Computed values

Q: What does r²SCAN give for AlCuF6 in R-3, No. 148?
A: The distance to the next valence band of its spin is 0.00 eV and the distance to the valence top of the other spin is 0.01 eV.

Q: What does r2SCAN+U+rVV10 give for Mn2KRbBr6 in C2/c, No. 15?
A: The distance to the next valence band of its spin is 0.00 eV.

Q: What does r2SCAN+U give for CrZrO4 in P2/c?
A: The distance to the next valence band of its spin is 0.30 eV.

Q: What does r2SCAN+U give for Ca2MnInO5 in P21?
A: The distance to the next valence band of its spin is 0.00 eV.

Task: estimate the r²SCAN result for Rb3Pu(PO4)2 in C2/m.
Answer: distance to the next valence band of its spin 0.15 eV and distance to the valence top of the other spin 2.73 eV

Q: What does r2SCAN+rVV10 give for C4H2N2NiO5S in P2_1, No. 4?
A: The distance to the next valence band of its spin is 0.01 eV.

Q: What does r2SCAN+U give for Sr3CoO5 in I4/mcm?
A: The distance to the next valence band of its spin is 0.00 eV.

Q: What does r²SCAN give for NpMg5N5 in C2/m, No. 12?
A: The distance to the next valence band of its spin is 1.19 eV.

Q: What does r2SCAN+U give for CrZnAc2O6 in P4/mmm, No. 123?
A: The distance to the next valence band of its spin is 0.55 eV.

Task: estimate the r²SCAN result for Bi2CeLi3S6 in C2/m, No. 12.
Answer: distance to the next valence band of its spin 1.27 eV and distance to the valence top of the other spin 1.28 eV

Task: estimate the r2SCAN+U result for Ba5Co5O13F in Cc.
Answer: distance to the next valence band of its spin 0.07 eV

Q: What does r2SCAN+U+rVV10 give for BaMnBr4 in I41/amd?
A: The distance to the next valence band of its spin is 0.00 eV.

Q: What does r2SCAN+U give for cobalt chromate in Cmcm, No. 63?
A: The distance to the next valence band of its spin is 0.00 eV.

Q: What does r2SCAN+U give for cobalt rhodite in Fd-3m, No. 227?
A: The distance to the next valence band of its spin is 0.00 eV.

Task: estimate the r²SCAN result for NiCsH3 in P6_3/mmc, No. 194.
Answer: distance to the next valence band of its spin 0.00 eV

Task: estimate the r2SCAN+rVV10 result for MnZn4Te5 in Cm, No. 8.
Answer: distance to the next valence band of its spin 0.01 eV

Task: estimate the r²SCAN result for Nb2La5O12 in C2/m, No. 12.
Answer: distance to the next valence band of its spin 2.30 eV

Q: What does r²SCAN give for Cs2KEuF6 in Fm-3m?
A: The distance to the next valence band of its spin is 0.00 eV and the distance to the valence top of the other spin is 2.09 eV.

Task: estimate the r²SCAN result for AgMnZrS4 in Imma.
Answer: distance to the next valence band of its spin 0.30 eV

Q: What does r2SCAN+U give for DyFe3(BO3)4 in P3121?
A: The distance to the next valence band of its spin is 0.00 eV.

Q: What does r2SCAN+U+rVV10 give for MnRb2Br4 in I4/mmm, No. 139?
A: The distance to the next valence band of its spin is 0.15 eV.

Task: estimate the r2SCAN+U result for VB2O4 in C2/c.
Answer: distance to the next valence band of its spin 0.00 eV

Task: estimate the r²SCAN result for UPbLiS4 in Imma, No. 74.
Answer: distance to the next valence band of its spin 0.00 eV

Task: estimate the r2SCAN+U result for VPaRbO4 in Imma, No. 74.
Answer: distance to the next valence band of its spin 0.06 eV